Calculated properties

Q: What does r2SCAN meta-GGA give for RhSr4O6 (space group R-3c)?
A: The bulk modulus B0 is 105 GPa.

Task: estimate the derived from r2SCAN+rVV10, and from the RPA on the lowest face (on RPBE's orbitals, with r2SCAN+rVV10's relaxation) result for MgS (space group F-43m).
Answer: RPA Griffith toughness 0.285 MPa √m

Task: estimate the r2SCAN, against HSE06's band edges result for the point defect Al_Ge in magnesium orthogermanate (space group Pnma).
Answer: energy of the defect's acceptor level (E_VBM = 0) 2.06 eV and depth of the defect's deepest level from the nearer band edge 2.06 eV

Task: estimate the r2SCAN meta-GGA result for Mn4HfP2 (space group P4_2/mnm).
Answer: mass density 8.48 g/cm3, formation energy with respect to competing phases 59 meV per atom, cohesive energy Ec 4.36 eV atom⁻¹ and total density of states (TDOS) at EF 0.73 per eV per atom

Task: estimate the r2SCAN+rVV10 result for niobium iron antimonide half-Heusler.
Answer: mass density 8.71 g/cm3, formation energy with respect to competing phases -17 meV per atom and cohesive energy Ec 5.07 eV atom⁻¹

Task: estimate the r2SCAN meta-GGA result for a (110)-oriented surface of BeCu2GeS4 (space group I-4).
Answer: surface energy σ 1.0 J/m2

Q: What does r2SCAN meta-GGA give for TaTi4C4 (space group I4/m)?
A: The volume is 11 Å^3/atom.

Q: What does r2SCAN+rVV10 give for PrNaTe2 (space group Fd-3m) (remark: 4f moments left out)?
A: The net spin moment is 0.0 μ_B/atom.